DFT results

compound, case, theory, remark, areal density of N-N bonds [per nm²], shortest length of N-N bonds [Å], mean length of N-N bonds [Å]
wurtzite-phase AlN (0001) layer between two grounded O-terminated IrO2 (100) contacts, "8 cation planes thick, rutile IrO2 strained to fit the film, single domain, at the interface that the polarization points away from", r2SCAN+rVV10, not checked against measurements; an electrode reconstructed; an interface reacted, 2.4, 1.37, 1.39